## Ta₆VMo [I4/mmm, #139]
DFT-r2SCAN results
remark: metallic, and in good metals electrons carry most of the heat
bulk over shear modulus: 2.72
longitudinal sound speed: 4.48 km/s
transverse sound speed: 2.22 km/s
mean sound speed: 2.49 km/s
Debye temperature: 287 K
minimum lattice thermal conductivity: 0.74 W/(m K)

## La₈Ir₃Te₄S [R3̄m, #166]
r2SCAN+rVV10 results
remark: metallic, and in good metals electrons carry most of the heat
bulk over shear modulus: 2.58
longitudinal sound speed: 3.63 km/s
transverse sound speed: 1.84 km/s
mean sound speed: 2.06 km/s
Debye temperature: 197 K
minimum lattice thermal conductivity: 0.42 W/(m K)

## Y₂NiSn₃ [Cm, #8]
DFT-r2SCAN results
remark: metallic, and in good metals electrons carry most of the heat
bulk over shear modulus: 2.42
longitudinal sound speed: 4.14 km/s
transverse sound speed: 2.14 km/s
mean sound speed: 2.40 km/s
Debye temperature: 250 K
minimum lattice thermal conductivity: 0.58 W/(m K)

## GdBiO4 [P21/c]
DFT-r2SCAN results
bulk over shear modulus: 2.20
longitudinal sound speed: 4.89 km/s
transverse sound speed: 2.60 km/s
mean sound speed: 2.91 km/s
Debye temperature: 361 K
minimum lattice thermal conductivity: 0.98 W/(m K)

## Sc₇Ru₂Te₂ [Imm2, #44]
DFT-r2SCAN results
remark: metallic, and in good metals electrons carry most of the heat
bulk over shear modulus: 2.11
longitudinal sound speed: 4.98 km/s
transverse sound speed: 2.68 km/s
mean sound speed: 3.00 km/s
Debye temperature: 318 K
minimum lattice thermal conductivity: 0.73 W/(m K)

## La₅YN₅ [C2/m, #12]
DFT-r2SCAN results
remark: metallic, and in good metals electrons carry most of the heat
bulk over shear modulus: 1.63
longitudinal sound speed: 5.36 km/s
transverse sound speed: 3.11 km/s
mean sound speed: 3.46 km/s
Debye temperature: 383 K
minimum lattice thermal conductivity: 0.89 W/(m K)

## Co₃IrTe₈ [C2/m, #12]
r2SCAN+rVV10 results
remark: metallic, and in good metals electrons carry most of the heat
bulk over shear modulus: 2.17
longitudinal sound speed: 3.28 km/s
transverse sound speed: 1.75 km/s
mean sound speed: 1.96 km/s
Debye temperature: 205 K
minimum lattice thermal conductivity: 0.47 W/(m K)

## Cu2SO4 [Fddd]
r2SCAN+rVV10 results
bulk over shear modulus: 2.94
longitudinal sound speed: 4.88 km/s
transverse sound speed: 2.36 km/s
mean sound speed: 2.66 km/s
Debye temperature: 344 K
minimum lattice thermal conductivity: 1.0 W/(m K)

## rock-salt LaN
DFT-r2SCAN results
bulk over shear modulus: 1.83
longitudinal sound speed: 5.78 km/s
transverse sound speed: 3.25 km/s
mean sound speed: 3.62 km/s
Debye temperature: 406 K
minimum lattice thermal conductivity: 0.97 W/(m K)
observed: Debye temperature = 300 K (B1, calorimetric, computed per mole of metal atoms, not per mole of all atoms, low-temperature specific heat)

## MgZrIn [P63/mmc]
DFT-r2SCAN results
remark: metallic, and in good metals electrons carry most of the heat
bulk over shear modulus: 1.36
longitudinal sound speed: 5.26 km/s
transverse sound speed: 3.20 km/s
mean sound speed: 3.54 km/s
Debye temperature: 378 K
minimum lattice thermal conductivity: 0.84 W/(m K)

## Cr₂TaS₆ [C2/m, #12]
r2SCAN+rVV10 results
remark: metallic, and in good metals electrons carry most of the heat
bulk over shear modulus: 1.86
longitudinal sound speed: 3.80 km/s
transverse sound speed: 2.12 km/s
mean sound speed: 2.36 km/s
Debye temperature: 263 K
minimum lattice thermal conductivity: 0.63 W/(m K)

## Mg₂HfAl₅ [I4/mmm, #139]
DFT-r2SCAN results
remark: metallic, and in good metals electrons carry most of the heat
bulk over shear modulus: 1.77
longitudinal sound speed: 5.88 km/s
transverse sound speed: 3.34 km/s
mean sound speed: 3.71 km/s
Debye temperature: 424 K
minimum lattice thermal conductivity: 1.0 W/(m K)

## CuCrO₂ [C2/m, #12]
r2SCAN+U results
bulk over shear modulus: 2.83
longitudinal sound speed: 6.74 km/s
transverse sound speed: 3.30 km/s
mean sound speed: 3.71 km/s
Debye temperature: 498 K
minimum lattice thermal conductivity: 1.5 W/(m K)

## PrP5 [P21/m]
DFT-r2SCAN results
bulk over shear modulus: 1.75
longitudinal sound speed: 5.50 km/s
transverse sound speed: 3.13 km/s
mean sound speed: 3.48 km/s
Debye temperature: 370 K
minimum lattice thermal conductivity: 0.84 W/(m K)

## IrSbSe [Pca21]
DFT-r2SCAN results
bulk over shear modulus: 1.58
longitudinal sound speed: 4.93 km/s
transverse sound speed: 2.89 km/s
mean sound speed: 3.21 km/s
Debye temperature: 351 K
minimum lattice thermal conductivity: 0.81 W/(m K)

## Hf₂ZrP₂ [P4/mbm, #127]
DFT-r2SCAN results
remark: metallic, and in good metals electrons carry most of the heat
bulk over shear modulus: 1.74
longitudinal sound speed: 5.22 km/s
transverse sound speed: 2.98 km/s
mean sound speed: 3.31 km/s
Debye temperature: 380 K
minimum lattice thermal conductivity: 0.93 W/(m K)

## Y₄InAl₃ [P4/mmm, #123]
DFT-r2SCAN results
remark: metallic, and in good metals electrons carry most of the heat
bulk over shear modulus: 1.86
longitudinal sound speed: 4.85 km/s
transverse sound speed: 2.71 km/s
mean sound speed: 3.02 km/s
Debye temperature: 311 K
minimum lattice thermal conductivity: 0.68 W/(m K)

## BaCu(CO3)F2 [Pbcm]
DFT-r2SCAN results
bulk over shear modulus: 1.95
longitudinal sound speed: 4.89 km/s
transverse sound speed: 2.70 km/s
mean sound speed: 3.01 km/s
Debye temperature: 386 K
minimum lattice thermal conductivity: 1.1 W/(m K)

## Na2C3O2 [C2/c]
DFT-r2SCAN results
bulk over shear modulus: 2.25
longitudinal sound speed: 5.43 km/s
transverse sound speed: 2.87 km/s
mean sound speed: 3.21 km/s
Debye temperature: 403 K
minimum lattice thermal conductivity: 1.1 W/(m K)

## Sm₂(SeO₃)₃ [P1̄, #2]
DFT-r2SCAN results
bulk over shear modulus: 1.62
longitudinal sound speed: 3.81 km/s
transverse sound speed: 2.22 km/s
mean sound speed: 2.46 km/s
Debye temperature: 296 K
minimum lattice thermal conductivity: 0.75 W/(m K)

## BaMo2O3(PO4)(P2O7) [Cc]
r2SCAN+U results
bulk over shear modulus: 1.49
longitudinal sound speed: 5.29 km/s
transverse sound speed: 3.14 km/s
mean sound speed: 3.48 km/s
Debye temperature: 434 K
minimum lattice thermal conductivity: 1.1 W/(m K)

## Sr₂Pt₂Al [C2/c, #15]
DFT-r2SCAN results
remark: metallic, and in good metals electrons carry most of the heat
bulk over shear modulus: 2.13
longitudinal sound speed: 3.74 km/s
transverse sound speed: 2.01 km/s
mean sound speed: 2.24 km/s
Debye temperature: 232 K
minimum lattice thermal conductivity: 0.52 W/(m K)

## Sr₄Pd₅PtP₆ [Immm, #71]
DFT-r2SCAN results
remark: metallic, and in good metals electrons carry most of the heat
bulk over shear modulus: 2.09
longitudinal sound speed: 4.94 km/s
transverse sound speed: 2.67 km/s
mean sound speed: 2.98 km/s
Debye temperature: 332 K
minimum lattice thermal conductivity: 0.80 W/(m K)

## SrLa₄Pd₄ [I4/m, #87]
DFT-r2SCAN results
remark: metallic, and in good metals electrons carry most of the heat
bulk over shear modulus: 2.73
longitudinal sound speed: 3.16 km/s
transverse sound speed: 1.57 km/s
mean sound speed: 1.76 km/s
Debye temperature: 167 K
minimum lattice thermal conductivity: 0.35 W/(m K)

## CaY₃Zn₄ [P4/mmm, #123]
DFT-r2SCAN results
remark: metallic, and in good metals electrons carry most of the heat
bulk over shear modulus: 1.52
longitudinal sound speed: 4.59 km/s
transverse sound speed: 2.72 km/s
mean sound speed: 3.01 km/s
Debye temperature: 316 K
minimum lattice thermal conductivity: 0.69 W/(m K)

## CaUO₂(SeO₃)₂ [P1̄, #2]
DFT-r2SCAN results
bulk over shear modulus: 1.74
longitudinal sound speed: 3.66 km/s
transverse sound speed: 2.09 km/s
mean sound speed: 2.32 km/s
Debye temperature: 278 K
minimum lattice thermal conductivity: 0.71 W/(m K)

## InSnF₃ [Cm, #8]
r2SCAN+rVV10 results
bulk over shear modulus: 1.37
longitudinal sound speed: 2.05 km/s
transverse sound speed: 1.25 km/s
mean sound speed: 1.38 km/s
Debye temperature: 153 K
minimum lattice thermal conductivity: 0.35 W/(m K)

## Bi3SbSe3 [P21/m]
r2SCAN+rVV10 results
bulk over shear modulus: 1.67
longitudinal sound speed: 2.55 km/s
transverse sound speed: 1.47 km/s
mean sound speed: 1.63 km/s
Debye temperature: 153 K
minimum lattice thermal conductivity: 0.30 W/(m K)

## Ti₂CoB₂ [Cmmm, #65]
DFT-r2SCAN results
remark: metallic, and in good metals electrons carry most of the heat
bulk over shear modulus: 1.27
longitudinal sound speed: 8.75 km/s
transverse sound speed: 5.42 km/s
mean sound speed: 5.98 km/s
Debye temperature: 814 K
minimum lattice thermal conductivity: 2.3 W/(m K)

## LiAsF₆·3H₂O [P6₃mc, #186]
r2SCAN+rVV10 results
bulk over shear modulus: 1.87
longitudinal sound speed: 3.94 km/s
transverse sound speed: 2.20 km/s
mean sound speed: 2.45 km/s
Debye temperature: 348 K
minimum lattice thermal conductivity: 1.1 W/(m K)

## Ni6SnTeSe [I4mm]
DFT-r2SCAN results
remark: metallic, and in good metals electrons carry most of the heat
bulk over shear modulus: 2.32
longitudinal sound speed: 4.83 km/s
transverse sound speed: 2.53 km/s
mean sound speed: 2.83 km/s
Debye temperature: 346 K
minimum lattice thermal conductivity: 0.93 W/(m K)

## Y₄Pt₃Cu [Pmm2, #25]
DFT-r2SCAN results
remark: metallic, and in good metals electrons carry most of the heat
bulk over shear modulus: 3.15
longitudinal sound speed: 3.86 km/s
transverse sound speed: 1.82 km/s
mean sound speed: 2.05 km/s
Debye temperature: 218 K
minimum lattice thermal conductivity: 0.53 W/(m K)